First-principles data

| Formula | Symmetry | Method | Remark | Minimum swap energy ΔE_swap over pairs of unlike atoms [eV] |
|---|---|---|---|---|
| InAsS | P21/m | r²SCAN+rVV10 | - | 1.86 |
| FeSi-type MnSi | - | r2SCAN | - | 2.74 |
| Pd4SiSb | Pnma | r2SCAN | - | 0.43 |
| sulvanite-type Cu3VTe4 | P-43m | r²SCAN+rVV10 | another defect is cheaper | 2.24 |
| Mn12Ge5 | R32 | r2SCAN | - | 1.09 |
| Sr2MgBi2 | Cmc21 | r²SCAN+rVV10 | another defect is cheaper | 1.60 |
| TcGaGe | I4/mmm | r2SCAN | - | -0.04 |
| Cu2ZnSiSeS3 | Cm | r²SCAN+rVV10 | - | 0.22 |